DFT results

Within r²SCAN, Zr6PtSb2 (space group P-62m) is found to have a formation energy of -0.8 eV atom⁻¹.
the half-Heusler YPdSb(2 1 0) surface was studied in r²SCAN, where its γ_surf equals 1.3 J m-2.